Computed values

When a neutral Al-on-B antisite in ScAl2B6 (P6/mmm) (54-atom cell, from the pure elements) is calculated with DFT-r2SCAN, the formation energy E_f is 4.13 eV.
We ran DFT-r2SCAN on the (11-20) surface of CsNiBr3 (P63/mmc) (7.4 Å film) and found that its valence band maximum below the vacuum level is 5.95 eV.
When L21 InCu₂Y is calculated with DFT (LDA), the D(E) averaged from about 0.2 eV below to about 0.2 eV above E_F is 0.357 states/eV per atom and the avg. Fermi velocity v_F is 6.851 10⁵ m/s.
We ran DFT-r2SCAN on Ti at the Al position in chalcopyrite silver aluminum telluride (25% Ti) and found that its net μ_spin per cell is 1 μ_B and its largest local magnetic moment (spin contribution) is 0.959 μ_B.